crystal  symmetry  case  theory  remark  result
NiAg6Al2 intermetallic  I4/mmm  (001) facet  the study of adsorption in HSE06+D4 (starting from r2SCAN's structures)  -  E_ads(O) from HSE06+D4 1.16 eV
(101)-oriented L10 CuAu surface  P4/mmm  -  the study of adsorption in HSE06+D4 (starting from r2SCAN's structures)  -  E_ads(O) from HSE06+D4 1.98 eV; HSE06-D4 adsorption energy of OH 0.60 eV; ΔΔE_ads(O − OH) with the D4-corrected HSE06 hybrid functional 1.38 eV
CuAsSe  Pbcn  (100) surface  the study of adsorption in HSE06+D4 (starting from r2SCAN's structures)  -  E_ads(O) from HSE06+D4 1.23 eV; E_ads(S) from HSE06+D4 0.50 eV; E_ads(O) − E_ads(S) (HSE06+D4) 0.73 eV
Sc2GaTe (scandium gallium telluride)  I41/amd  (001) facet  the study of adsorption in HSE06+D4 (starting from r2SCAN's structures)  -  E_ads(O) from HSE06+D4 0.58 eV
(0001)-oriented Ti2Ta5W2Hg2B16 surface  R-3m  -  the study of adsorption in HSE06+D4 (starting from r2SCAN's structures)  -  E_ads(O) from HSE06+D4 2.37 eV
Ti2Ag3C (titanium silver carbide)  P-3m1  (0001) facet  the study of adsorption in HSE06+D4 (starting from r2SCAN's structures)  on one of two sides that nearly tie  E_ads(O) from HSE06+D4 2.51 eV
Mo6TlB6  P-4m2  (001) surface  the study of adsorption in HSE06+D4 (starting from r2SCAN's structures)  -  E_ads(O) from HSE06+D4 0.58 eV